{"formula": "reaction HI* → H* + I* on Ru(0001) precovered with 2.9 tmm per nm²", "case": "1.02 nm² cell, tmm: trimethylenemethane", "xc": "harmonic transition-state theory on rev-vdW-DF2", "remark": "this method missed its lab check on clean surfaces' barriers; any barrier to entering the layer is left out", "log10 of the unblocked reaction probability per gas-surface encounter at 300 °C (no blocking by the layer)": -2.3}